Relaxed structures from a DFT study of interstitial O near the interface of orthorhombic Hf0.5Zr0.5O2(100) on amorphous SiO2

They can include metastable forms and reference structures, such as a clean host or a free molecule. Learned potentials proposed many of the starting structures, and made any amorphous part.

A periodic cell (Hf25O175Si37Zr25, charge +2), relaxed in r2SCAN:
262
Lattice="11.3069 0 0 0.0483 11.343 0 0 0 25.8547" pbc="T T T"
O 2.883 5.986 0.117
O 4.978 7.58 0.135
O 11.198 10.288 0.076
O 6.727 1.036 0.17
O 7.279 8.842 0.214
O 9.307 1.885 0.288
O 0.326 6.785 0.284
O 2.504 10.877 0.272
O 4.833 4.058 0.398
Hf 3.525 9.087 0.791
Zr 9.11 4.128 0.945
Hf 1.079 4.993 0.926
Zr 2.451 1.893 1.001
Zr 11.231 8.594 1.198
Zr 4.653 5.792 1.262
Zr 6.798 10.661 1.294
Hf 10.45 0.628 1.449
Hf 5.952 2.782 1.359
Hf 8.21 7.386 1.379
O 1.837 8.287 1.734
O 8.764 10.777 1.732
O 4.274 1.592 1.845
O 10.927 3.708 1.823
O 6.587 6.184 1.825
O 2.053 3.445 2.445
O 7.718 3.383 2.44
O 0.946 1.099 2.507
O 2.566 10.304 2.517
O 5.291 10.277 2.545
O 8.892 5.641 2.578
O 9.855 7.942 2.562
O 4.161 8.01 2.585
O 6.609 1.137 2.73
O 3.235 5.633 2.659
O 10.95 10.248 2.712
O 0.694 6.139 2.929
O 7.414 8.742 2.891
O 5.3 4.043 2.999
O 9.825 1.653 3.124
O 3.019 11.15 3.417
Zr 0.279 2.918 3.629
Zr 2.423 7.361 3.597
Zr 7.058 5.164 3.666
Zr 9.171 9.711 3.731
Zr 4.907 0.715 3.764
Hf 3.45 4.133 4.044
Hf 10.298 6.334 4.021
Hf 5.605 8.682 3.972
Hf 8.037 1.904 4.052
Hf 1.012 10.948 4.102
O 5.817 6.608 4.44
O 3.562 2.049 4.519
O 10.321 4.269 4.514
O 1.225 8.841 4.464
O 8.071 11.166 4.533
O 0.449 1.374 5.095
O 7.308 3.621 5.079
O 2.757 5.875 5.115
O 9.568 8.136 5.056
O 5.041 10.442 5.104
O 1.701 3.6 5.233
O 8.477 5.882 5.222
O 3.929 8.164 5.231
O 6.221 1.371 5.346
O 10.676 10.438 5.309
O 6.979 8.885 5.641
O 4.707 4.326 5.719
O 0.183 6.559 5.717
O 9.162 2.068 5.804
O 2.37 11.095 5.779
Zr 2.32 1.855 6.328
Zr 9.113 4.149 6.337
Zr 4.577 6.42 6.288
Zr 0.074 8.652 6.302
Zr 6.872 10.936 6.353
Hf 8.118 7.478 6.604
Hf 10.358 0.707 6.698
Hf 5.865 2.958 6.71
Hf 1.375 5.183 6.675
Hf 3.643 9.739 6.655
O 6.433 6.279 7.101
O 1.929 8.581 7.122
O 4.153 1.778 7.201
O 10.963 4.019 7.175
O 8.689 10.883 7.198
O 0.845 1.179 7.647
O 9.895 7.997 7.648
O 7.635 3.489 7.746
O 3.159 5.71 7.695
O 5.418 10.283 7.704
O 2.01 3.443 7.946
O 8.784 5.747 7.854
O 4.286 8.037 7.855
O 11.04 10.262 7.854
O 6.539 1.215 7.992
O 0.76 6.309 8.348
O 7.511 8.616 8.317
O 5.243 4.001 8.436
O 3.069 10.86 8.39
O 9.775 1.803 8.454
Zr 6.953 5.278 8.946
Zr 2.517 7.475 8.902
Zr 9.222 9.779 8.927
Zr 4.766 0.691 9.011
Zr 0.199 2.943 8.993
Hf 10.223 6.465 9.206
Hf 1.219 10.88 9.18
Hf 5.704 8.757 9.319
Hf 7.937 1.981 9.394
Hf 3.431 4.088 9.385
O 5.696 6.664 9.685
O 1.212 8.812 9.654
O 10.311 4.405 9.837
O 3.529 2.016 10.006
O 8.281 11.323 9.979
O 0.619 1.266 10.149
O 9.62 8.198 10.246
O 2.731 5.873 10.274
O 5.137 10.508 10.308
O 7.304 3.756 10.432
O 8.419 6.028 10.418
O 10.718 10.428 10.391
O 3.898 8.255 10.544
O 1.61 3.594 10.646
O 6.191 1.502 10.65
O 7.045 9.002 10.939
O 11.327 6.596 11.036
O 4.67 4.35 11.068
O 2.25 10.883 11.13
O 9.163 2.252 11.176
Zr 9.045 4.33 11.533
Zr 4.457 6.457 11.477
Zr 0.157 8.719 11.475
Zr 2.185 1.596 11.555
Hf 10.024 0.464 11.706
Zr 6.764 11.009 11.722
Hf 1.239 5.312 11.888
Hf 8.257 7.608 11.856
Hf 5.907 3.093 12.15
O 6.395 6.444 12.165
O 1.877 8.275 12.281
Hf 3.397 9.584 12.316
O 10.876 4.037 12.541
O 0.285 1.523 12.643
O 8.492 11.153 12.618
O 3.022 5.846 12.864
O 9.908 8.234 12.896
O 3.494 0.982 12.973
O 8.787 5.866 13.017
O 11.002 10.37 12.971
O 5.21 10.418 13.133
O 6.102 1.31 13.166
O 7.451 3.872 13.246
O 4.627 7.812 13.188
O 1.898 3.312 13.297
Si 0.282 2.914 13.451
O 7.299 8.368 13.529
O 4.526 3.443 13.594
Si 6.118 7.31 13.584
Si 4.818 0.533 13.821
O 0.812 5.907 13.805
Si 10.36 9.317 14.048
Si 7.82 5.21 14.176
O 2.708 9.895 14.166
Si 3.164 3.53 14.424
Si 2.297 6.155 14.361
O 6.505 6.101 14.632
O 0.337 8.732 14.818
O 11.02 2.701 14.893
O 2.893 4.909 15.21
O 2.579 7.479 15.209
Si 1.901 8.954 15.195
O 9.227 9.625 15.153
O 4.761 0.683 15.44
O 2.855 2.354 15.493
O 8.701 4.994 15.499
O 0.358 0.281 15.976
Si 11.053 1.752 16.207
Si 4.091 1.837 16.402
O 9.552 7.355 16.436
O 9.503 1.557 16.61
O 5.045 3.158 16.556
Si 9.24 8.94 16.644
Si 9.434 5.772 16.735
O 1.821 9.571 16.703
O 10.823 4.998 17.047
Si 0.569 10.495 17.158
O 0.553 2.605 17.315
O 7.493 3.068 17.333
O 7.813 9.128 17.432
O 10.484 9.668 17.41
Si 6.036 3.578 17.769
O 3.659 1.397 17.903
Si 8.696 2.16 17.872
Si 11.097 3.792 18.113
O 8.65 5.58 18.115
O 6.099 5.157 18.15
O 0.889 11.315 18.517
O 8.073 0.932 18.702
O 9.743 3.09 18.704
Si 7.099 8.899 18.9
Si 7.347 5.798 19.006
O 5.555 2.743 19.069
O 5.484 9.067 19.168
O 0.709 4.302 19.312
O 7.316 7.365 19.32
Si 4.247 1.843 19.368
O 1.291 6.892 19.672
O 7.823 9.93 19.912
Si 8.457 0.043 19.989
Si 0.326 10.94 19.984
O 0.557 9.364 20.127
O 10.084 11.256 20.103
O 4.693 0.526 20.166
Si 1.163 5.423 20.345
O 3.29 2.655 20.417
O 7.489 5.01 20.404
O 3.097 8.722 20.39
Si 1.57 8.217 20.568
Si 4.704 8.783 20.581
O 2.61 5.095 20.966
O 1.011 0.448 21.134
O 5.079 4.377 21.215
O 7.973 0.836 21.287
O 5.203 7.415 21.304
Si 3.572 3.908 21.437
O 0.134 5.509 21.604
Si 4.689 0.132 21.738
Si 6.601 4.582 21.676
O 5.071 9.906 21.7
O 1.137 7.88 22.107
O 7.205 3.218 22.268
O 3.267 0.373 22.427
Si 7.231 1.624 22.44
Si 1.696 0.633 22.559
O 5.742 1.016 22.589
O 6.555 5.751 22.807
Si 0.446 6.57 22.785
Si 5.494 6.973 22.829
O 3.397 3.651 23.044
O 1.413 2.101 23.195
O 4.117 6.572 23.58
O 10.408 6.77 23.658
O 6.178 8.19 23.69
O 1.181 10.918 23.675
O 8.096 1.378 23.798
O 1.591 6.058 23.81
Si 2.528 2.84 24.137
Si 2.829 6.802 24.542
O 3.347 1.738 25.008
O 2.656 8.364 24.978
Si 10.185 6.439 25.236
Si 5.927 8.637 25.193
Si 7.922 1.877 25.291
Si 1.119 11.119 25.255
O 1.891 3.573 25.501
O 10.687 4.792 25.506
O 5.196 10.03 25.637
O 7.425 3.383 25.661
O 0.632 1.233 25.842
O 8.639 5.897 25.797
O 9.676 7.988 25.845

A periodic cell (Hf25O175Si37Zr25, charge -2), relaxed in r2SCAN:
262
Lattice="11.3069 0 0 0.0483 11.343 0 0 0 25.8547" pbc="T T T"
O 2.958 5.939 0.032
O 8.515 5.91 0.02
O 4.983 7.58 0.136
O 6.778 0.994 0.153
O 9.348 1.821 0.228
O 7.282 8.85 0.214
O 5.051 4.215 0.291
O 0.114 6.371 0.355
O 2.426 10.755 0.504
Zr 9.207 4.074 0.822
Zr 11.288 8.399 1.104
Hf 3.534 9.11 1.074
Zr 2.446 1.616 1.215
Hf 1.409 5.013 1.217
Hf 6.003 2.857 1.276
Zr 4.691 5.846 1.292
Zr 6.777 10.648 1.335
Hf 10.437 0.504 1.358
Hf 8.227 7.408 1.401
O 1.864 7.895 1.545
O 8.785 10.696 1.74
O 4.412 1.78 1.757
O 11.001 3.828 1.769
O 6.605 6.271 1.896
O 0.705 1.098 2.435
O 7.67 3.374 2.422
O 5.148 10.176 2.43
O 3.037 5.526 2.499
O 2.046 3.291 2.605
O 8.884 5.653 2.625
O 4.327 7.703 2.592
O 9.887 7.93 2.551
O 11.096 10.134 2.596
O 6.571 1.014 2.74
O 5.252 4.213 2.946
O 7.41 8.815 2.918
O 2.846 0.527 3.032
O 9.726 1.656 3.031
O 0.68 6.114 3.049
O 2.718 9.499 3.065
Zr 2.398 7.453 3.549
Zr 0.182 2.847 3.594
Zr 7.075 5.172 3.641
Zr 4.704 0.698 3.66
Zr 9.311 9.739 3.683
Hf 1.372 10.777 3.847
Hf 5.594 8.659 3.943
Hf 7.973 1.862 4.01
Hf 3.438 4.155 4.049
Hf 10.281 6.338 4.036
O 10.282 4.246 4.514
O 5.877 6.623 4.526
O 0.99 8.603 4.504
O 8.141 11.13 4.544
O 3.787 2.224 4.702
O 0.526 1.356 5.046
O 5.056 10.44 5.032
O 7.285 3.595 5.055
O 2.769 5.9 5.083
O 9.502 8.146 5.065
O 10.747 10.432 5.229
O 1.693 3.612 5.261
O 8.456 5.861 5.266
O 3.938 8.169 5.259
O 6.242 1.333 5.36
O 4.739 4.409 5.746
O 6.919 8.866 5.689
O 2.468 11.095 5.669
O 9.189 2.055 5.759
O 0.063 6.487 5.828
Zr 2.302 1.845 6.245
Zr 9.105 4.12 6.302
Zr 4.586 6.441 6.266
Zr 0.042 8.649 6.28
Zr 6.881 10.918 6.284
Hf 10.415 0.667 6.557
Hf 5.814 2.931 6.635
Hf 1.359 5.182 6.647
Hf 8.095 7.476 6.584
Hf 3.662 9.75 6.607
O 1.923 8.603 7.117
O 10.954 4.004 7.182
O 6.422 6.316 7.161
O 8.702 10.889 7.179
O 4.127 1.783 7.251
O 0.84 1.17 7.614
O 7.592 3.483 7.714
O 3.139 5.723 7.696
O 9.854 8.007 7.668
O 5.406 10.299 7.679
O 11.043 10.267 7.823
O 8.773 5.729 7.872
O 4.278 8.052 7.882
O 6.535 1.207 8.01
O 1.997 3.442 7.956
O 7.503 8.652 8.346
O 9.765 1.812 8.44
O 5.229 4.008 8.44
O 0.753 6.316 8.38
O 3.062 10.863 8.385
Zr 0.172 2.94 8.95
Zr 6.931 5.275 8.913
Zr 2.498 7.49 8.868
Zr 9.22 9.806 8.881
Zr 4.752 0.702 8.972
Hf 1.214 10.891 9.135
Hf 10.201 6.485 9.182
Hf 7.934 1.989 9.341
Hf 3.416 4.106 9.344
Hf 5.696 8.775 9.297
O 5.695 6.679 9.712
O 1.205 8.829 9.657
O 10.306 4.419 9.839
O 3.538 2.034 10.025
O 8.29 11.341 10.001
O 0.64 1.27 10.124
O 2.732 5.889 10.275
O 9.602 8.222 10.254
O 5.148 10.52 10.291
O 7.302 3.76 10.43
O 8.405 6.044 10.425
O 10.715 10.449 10.37
O 1.596 3.612 10.649
O 3.885 8.271 10.577
O 6.191 1.518 10.664
O 11.309 6.617 11.037
O 7.016 9.012 10.977
O 4.662 4.36 11.075
O 2.265 10.894 11.139
O 9.165 2.274 11.169
Zr 0.141 8.737 11.447
Zr 2.184 1.614 11.52
Zr 9.047 4.345 11.503
Zr 4.465 6.468 11.462
Hf 9.986 0.479 11.672
Zr 6.745 11.026 11.702
Hf 8.243 7.625 11.846
Hf 1.237 5.338 11.855
Hf 5.91 3.107 12.116
O 6.399 6.435 12.184
O 1.829 8.303 12.32
Hf 3.363 9.573 12.306
O 10.872 4.065 12.53
O 0.265 1.545 12.627
O 8.472 11.178 12.627
O 3.005 5.88 12.855
O 9.899 8.251 12.901
O 3.465 1.052 13
O 8.794 5.874 13.025
O 10.983 10.405 12.963
O 5.169 10.448 13.123
O 6.082 1.334 13.177
O 4.628 7.804 13.216
O 1.906 3.339 13.281
O 7.453 3.87 13.257
Si 0.291 2.941 13.411
O 4.545 3.487 13.608
Si 6.121 7.303 13.593
O 7.305 8.352 13.562
Si 4.787 0.563 13.81
O 0.793 5.919 13.796
Si 10.345 9.35 14.027
Si 7.823 5.213 14.165
O 2.716 9.929 14.195
Si 2.272 6.191 14.339
Si 3.167 3.575 14.399
O 6.506 6.089 14.649
O 0.307 8.795 14.849
O 11.076 2.763 14.882
O 9.21 9.651 15.146
O 2.887 4.952 15.195
O 2.529 7.506 15.223
Si 1.882 8.999 15.195
O 4.74 0.713 15.445
O 2.858 2.42 15.503
O 8.701 5.014 15.513
O 0.356 0.338 15.99
Si 11.086 1.827 16.191
Si 4.087 1.877 16.398
O 9.53 7.384 16.479
O 9.524 1.676 16.573
O 5.075 3.172 16.567
Si 9.227 8.979 16.632
O 1.792 9.615 16.722
Si 9.417 5.794 16.75
O 10.819 5.047 17.087
Si 0.546 10.548 17.171
O 0.579 2.667 17.315
O 7.499 3.078 17.42
O 7.796 9.173 17.423
O 10.452 9.727 17.41
Si 6.031 3.602 17.797
O 3.642 1.465 17.912
Si 8.743 2.191 17.884
Si 11.128 3.837 18.138
O 6.087 5.189 18.147
O 8.635 5.575 18.134
O 0.772 0.058 18.528
O 8.21 0.889 18.657
O 9.783 3.112 18.734
Si 7.097 8.928 18.892
Si 7.329 5.82 19.02
O 5.522 2.8 19.102
O 5.485 9.082 19.163
O 0.749 4.332 19.334
O 7.336 7.394 19.298
Si 4.223 1.882 19.395
O 1.421 6.873 19.698
O 7.818 9.952 19.912
Si 8.502 0.041 19.997
O 0.65 9.357 19.971
Si 0.361 10.932 20.014
O 4.703 0.539 20.129
O 10.107 11.167 20.218
O 7.419 5.042 20.421
Si 1.219 5.423 20.404
O 3.286 2.644 20.49
O 3.138 8.749 20.465
Si 1.606 8.229 20.571
Si 4.747 8.813 20.611
O 2.631 5.046 21.059
O 1.052 0.375 21.194
O 7.977 0.923 21.211
O 5.283 7.454 21.306
O 5.075 4.295 21.369
Si 3.554 3.849 21.599
O 0.147 5.561 21.607
Si 4.722 0.178 21.718
Si 6.601 4.6 21.747
O 5.149 9.961 21.685
O 1.031 7.968 22.063
O 7.305 3.265 22.295
O 3.314 0.414 22.404
Si 7.278 1.665 22.429
O 5.77 1.102 22.524
Si 1.74 0.607 22.638
O 6.571 5.799 22.834
Si 0.416 6.639 22.805
Si 5.506 7.027 22.863
O 3.338 3.584 23.18
O 1.392 2.057 23.255
O 4.097 6.637 23.521
O 10.361 6.803 23.633
O 6.169 8.25 23.709
O 1.342 10.815 23.707
O 8.124 1.302 23.754
O 1.595 6.205 23.794
Si 2.456 2.774 24.326
Si 2.854 6.893 24.568
O 2.697 8.425 25.035
O 3.252 1.629 25.121
O 10.231 4.572 25.059
Si 10.054 6.258 25.166
Si 5.896 8.671 25.234
Si 7.96 1.818 25.258
Si 1.189 10.974 25.299
O 7.473 3.324 25.561
O 1.835 3.561 25.638
O 5.18 10.053 25.681
O 0.627 1.089 25.798
O 9.703 7.895 25.804
O 11.219 10.113 25.836

A periodic cell (Hf25O175Si37Zr25, charge +2), relaxed in r2SCAN:
262
Lattice="11.3069 0 0 0.0483 11.343 0 0 0 25.8547" pbc="T T T"
O 2.942 5.883 0.045
O 6.821 1.044 0.121
O 0.05 10.138 0.091
O 5.011 7.604 0.153
O 7.34 8.806 0.222
O 9.398 1.842 0.274
O 5.094 4.21 0.298
O 2.639 10.94 0.264
O 0.258 6.462 0.382
Hf 3.605 9.154 0.947
Zr 9.204 4.038 1.026
Zr 2.464 1.607 1.22
Zr 0.048 8.454 1.212
Hf 6.03 2.833 1.281
Hf 1.443 5.087 1.342
Zr 4.747 5.833 1.264
Zr 6.845 10.68 1.262
Hf 10.479 0.514 1.412
Hf 8.305 7.359 1.374
O 4.42 1.668 1.707
O 1.94 8.098 1.745
O 8.81 10.703 1.717
O 11.06 3.848 1.764
O 6.683 6.195 1.806
O 7.752 3.372 2.413
O 0.838 1.058 2.497
O 2.092 3.305 2.518
O 3.144 5.541 2.546
O 5.3 10.201 2.463
O 8.935 5.609 2.61
O 4.279 7.861 2.607
O 9.939 7.877 2.566
O 6.654 1.077 2.706
O 2.66 10.074 2.746
O 11.029 10.153 2.687
O 5.319 4.117 2.937
O 7.499 8.677 2.908
O 9.814 1.694 3.032
O 0.756 6.113 3.03
O 2.977 0.104 3.053
Zr 4.913 0.665 3.716
Zr 0.26 2.854 3.651
Zr 7.104 5.153 3.67
Zr 2.518 7.388 3.673
Zr 9.259 9.672 3.727
Hf 8.055 1.856 4.045
Hf 5.685 8.642 3.96
Hf 3.515 4.086 4.057
Hf 10.311 6.312 4.072
Hf 1.174 10.842 4.061
O 3.67 2.065 4.502
O 10.346 4.231 4.508
O 5.869 6.576 4.452
O 1.203 8.723 4.49
O 8.147 11.125 4.52
O 7.338 3.581 5.05
O 5.084 10.404 5.04
O 0.519 1.319 5.055
O 2.82 5.838 5.082
O 9.587 8.103 5.072
O 1.739 3.562 5.236
O 8.513 5.843 5.243
O 3.97 8.137 5.228
O 6.264 1.322 5.332
O 10.76 10.395 5.287
O 7 8.846 5.649
O 4.758 4.304 5.715
O 2.464 11.06 5.703
O 9.222 2.03 5.768
O 0.193 6.503 5.757
Zr 2.344 1.807 6.309
Zr 4.615 6.394 6.306
Zr 0.096 8.619 6.33
Zr 6.907 10.898 6.339
Zr 9.136 4.103 6.351
Hf 8.14 7.447 6.627
Hf 3.68 9.72 6.647
Hf 10.403 0.653 6.671
Hf 5.887 2.908 6.703
Hf 1.402 5.138 6.685
O 6.461 6.25 7.109
O 1.963 8.565 7.12
O 4.178 1.739 7.183
O 10.99 3.984 7.169
O 8.725 10.845 7.181
O 0.877 1.14 7.622
O 7.653 3.451 7.73
O 3.183 5.685 7.685
O 9.915 7.962 7.661
O 5.443 10.259 7.676
O 4.315 8.008 7.849
O 2.034 3.407 7.948
O 8.802 5.709 7.864
O 11.065 10.232 7.855
O 6.566 1.182 7.992
O 7.531 8.594 8.315
O 9.797 1.772 8.433
O 5.26 3.958 8.43
O 0.786 6.272 8.358
O 3.093 10.832 8.38
Zr 2.54 7.454 8.908
Zr 9.242 9.755 8.936
Zr 4.788 0.666 9.007
Zr 0.215 2.911 8.993
Zr 6.966 5.24 8.958
Hf 10.244 6.431 9.216
Hf 1.251 10.84 9.187
Hf 5.725 8.728 9.322
Hf 7.966 1.947 9.398
Hf 3.449 4.053 9.394
O 5.714 6.63 9.683
O 1.224 8.777 9.654
O 10.317 4.37 9.826
O 3.552 1.986 10.008
O 8.311 11.299 9.979
O 0.647 1.234 10.134
O 9.628 8.172 10.249
O 2.749 5.847 10.274
O 5.177 10.486 10.279
O 7.32 3.724 10.43
O 8.431 6 10.428
O 10.738 10.401 10.394
O 3.913 8.229 10.54
O 1.628 3.569 10.645
O 6.213 1.472 10.665
O 7.061 8.98 10.934
O 11.328 6.565 11.041
O 4.685 4.324 11.073
O 2.27 10.85 11.141
O 9.187 2.23 11.171
Zr 9.052 4.309 11.538
Zr 4.461 6.436 11.481
Zr 0.159 8.686 11.484
Zr 2.197 1.569 11.556
Hf 10.029 0.436 11.707
Zr 6.757 10.977 11.735
Hf 1.259 5.299 11.898
Hf 8.258 7.588 11.867
Hf 5.908 3.062 12.168
O 6.394 6.441 12.165
O 1.861 8.232 12.297
Hf 3.365 9.536 12.375
O 10.892 4.027 12.511
O 0.295 1.51 12.637
O 8.489 11.142 12.616
O 3.035 5.841 12.882
O 9.906 8.218 12.904
O 3.484 0.976 12.991
O 8.783 5.841 13.034
O 11.001 10.354 12.977
O 5.192 10.4 13.134
O 6.091 1.285 13.192
O 4.619 7.803 13.196
O 1.905 3.308 13.293
O 7.446 3.852 13.257
Si 0.29 2.909 13.43
O 7.299 8.355 13.532
O 4.525 3.428 13.604
Si 6.114 7.306 13.586
Si 4.801 0.51 13.838
O 0.817 5.882 13.808
Si 10.34 9.313 14.054
Si 7.8 5.198 14.187
O 2.687 9.884 14.211
Si 3.162 3.522 14.434
Si 2.291 6.153 14.378
O 6.476 6.084 14.625
O 10.995 2.741 14.863
O 0.299 8.728 14.851
O 9.192 9.645 15.139
O 2.897 4.903 15.22
O 2.535 7.477 15.249
Si 1.859 8.96 15.239
O 4.718 0.641 15.46
O 2.831 2.342 15.496
O 8.643 5.007 15.542
O 0.285 0.338 15.969
Si 11.007 1.823 16.194
Si 4.053 1.804 16.413
O 5.034 3.105 16.527
O 9.454 7.4 16.475
O 9.449 1.683 16.589
Si 9.171 8.996 16.644
O 1.744 9.622 16.734
Si 9.346 5.816 16.777
O 10.75 5.073 17.087
Si 0.49 10.564 17.161
O 0.516 2.687 17.29
O 7.744 9.211 17.43
O 10.404 9.74 17.414
O 7.419 3.072 17.48
Si 5.941 3.623 17.761
O 3.614 1.409 17.933
Si 8.681 2.198 17.912
O 5.997 5.23 17.991
Si 11.065 3.854 18.119
O 8.556 5.617 18.159
O 0.719 0.109 18.497
O 8.168 0.892 18.697
O 9.733 3.13 18.738
Si 7.181 5.848 18.942
Si 7.077 8.981 18.919
O 5.351 2.941 19.104
O 0.7 4.381 19.295
O 7.14 7.414 19.258
O 5.504 9.315 19.273
Si 4.103 1.961 19.405
O 1.257 7.004 19.567
O 7.963 9.894 19.925
Si 8.495 0.052 20.029
O 0.505 9.438 19.97
Si 0.32 11.025 19.99
O 10.066 0.048 20.319
O 4.625 0.73 20.297
O 7.154 5.015 20.32
Si 1.202 5.544 20.256
O 3.064 8.844 20.31
O 3.061 2.748 20.394
Si 1.538 8.331 20.456
Si 4.648 8.972 20.627
O 2.709 5.274 20.77
O 1.166 0.383 21.134
O 7.829 0.84 21.244
O 5.168 7.596 21.323
Si 3.345 3.968 21.459
O 4.923 4.144 21.592
O 0.242 5.602 21.576
Si 6.47 4.564 21.703
O 4.855 10.08 21.809
Si 4.621 0.336 21.869
O 1.087 8.043 21.996
O 7.272 3.275 22.243
Si 7.248 1.681 22.447
Si 1.655 0.684 22.622
O 3.261 0.771 22.624
O 5.76 1.11 22.72
O 6.509 5.818 22.735
Si 0.481 6.725 22.718
Si 5.49 7.07 22.812
O 2.717 3.844 22.96
O 1.024 2.035 23.28
O 4.134 6.671 23.588
O 10.443 6.855 23.612
O 8.199 1.409 23.744
O 6.226 8.238 23.695
O 1.295 10.853 23.682
O 1.609 6.313 23.779
Si 1.803 3.183 24.121
Si 2.872 6.884 24.583
O 10.649 4.517 24.931
O 0.75 4.124 25.134
O 2.693 8.406 25.125
Si 8.031 1.876 25.249
Si 10.276 6.393 25.162
Si 5.972 8.647 25.209
Si 1.229 11.029 25.267
O 2.68 2.751 25.417
O 7.561 3.379 25.626
O 5.268 10.049 25.646
O 0.658 1.122 25.849
O 8.862 5.765 25.825
O 9.787 7.928 25.826
